When orthorhombic Ca-Bi compound CaBi2 in Cmcm is calculated with r2SCAN, from the optical spectrum, the plasma frequency of the conduction electrons is 5.06 eV.
We ran r2SCAN+rVV10, from the optical spectrum on trigonal HoMg2S3 (holmium magnesium sulfide) in P-3m1 and found that its plasma frequency of the conduction electrons is 3.58 eV.
When tetragonal Si3C2 in I4_1/amd is calculated with r2SCAN+rVV10, from the optical spectrum, the plasma frequency of the conduction electrons is 4.56 eV.
When tetragonal MoV5Ca2Sr4O18 in P4/mmm is calculated with r2SCAN, from the optical spectrum, the plasma frequency of the conduction electrons is 3.18 eV.
We ran r2SCAN, from the optical spectrum on tetragonal Ag3Br (silver bromide) in I4/mmm and found that its plasma frequency of the conduction electrons is 3.29 eV.
When rhombohedral Sc3HfTiN5 (scandium hafnium titanium nitride) in R3m is calculated with r2SCAN, from the optical spectrum, the plasma frequency of the conduction electrons is 4.85 eV.
We ran r2SCAN, from the optical spectrum on hexagonal Ag-Al compound AgAl5 in P6_3/mmc and found that its plasma frequency of the conduction electrons is 8.03 eV.
When orthorhombic In6Cu2O5Br5 in Immm is calculated with r2SCAN, from the optical spectrum, the plasma frequency of the conduction electrons is 2.41 eV.
When cubic Li7MgCu4Ge4 (lithium magnesium copper germanide) in P-43m is calculated with r2SCAN+rVV10, from the optical spectrum, the plasma frequency of the conduction electrons is 6.11 eV.
When tetragonal Cs2NaCu5Se6 (cesium sodium copper selenide) in P-4m2 is calculated with r2SCAN, from the optical spectrum, the plasma frequency of the conduction electrons is 2.13 eV.
We ran r2SCAN, from the optical spectrum on orthorhombic In-Ga compound In6Ga in Pbcm and found that its plasma frequency of the conduction electrons is 5.78 eV.
When 4H-barium ruthenate is calculated with r2SCAN, from the optical spectrum, the plasma frequency of the conduction electrons is 1.88 eV.
When InSnS2 in R-3m is calculated with r2SCAN+rVV10, from the optical spectrum, the plasma frequency of the conduction electrons is 4.96 eV.
We ran r2SCAN, from the optical spectrum on cubic Ca-Mg-Ni compound Ca4MgNi in F-43m and found that its plasma frequency of the conduction electrons is 2.40 eV.
We ran r2SCAN, from the optical spectrum on cubic Cu9Al3Ge (copper aluminum germanide) in P-43m and found that its plasma frequency of the conduction electrons is 3.65 eV.
We ran r2SCAN, from the optical spectrum on orthorhombic WRe8C (tungsten rhenium carbide) in Pmn2_1 (wavelength: 633, thickness: 10) and found that its plasma frequency of the conduction electrons is 4.62 eV.
We ran r2SCAN, from the optical spectrum on cubic Ca-Tl-Pb compound Ca4TlPb3 in Im-3m and found that its plasma frequency of the conduction electrons is 6.37 eV.
We ran r2SCAN, from the optical spectrum on Mg2PdAg in Fm-3m and found that its plasma frequency of the conduction electrons is 8.31 eV.
We ran r2SCAN, from the optical spectrum on tetragonal Cd-In compound CdIn in I4_1/a and found that its plasma frequency of the conduction electrons is 5.44 eV.
When tetragonal Li3Ti4O8 (lithium titanium oxide) in P-4m2 (wavelength: 555, thickness: 200) is calculated with PBEsol, from the optical spectrum, the plasma frequency of the conduction electrons is 3.48 eV.
When orthorhombic LiMgTaO3 (lithium magnesium tantalum oxide) in Imm2 is calculated with r2SCAN+rVV10, from the optical spectrum, the plasma frequency of the conduction electrons is 3.35 eV.
We ran r2SCAN, from the optical spectrum on trigonal Sc2YON2 in P3m1 and found that its plasma frequency of the conduction electrons is 4.58 eV.
We ran r2SCAN, from the optical spectrum on cubic Li-Al compound Li3Al in Pm-3m and found that its plasma frequency of the conduction electrons is 7.19 eV.
We ran r2SCAN, from the optical spectrum on monoclinic Re4W3Al4NaO27 in Pc and found that its plasma frequency of the conduction electrons is 3.47 eV.
When monoclinic Mo2C8O2NCl4 in P2/m is calculated with r2SCAN, from the optical spectrum, the plasma frequency of the conduction electrons is 3.46 eV.
We ran r2SCAN, from the optical spectrum on tetragonal Al10Si2P7 in I-4m2 and found that its plasma frequency of the conduction electrons is 2.10 eV.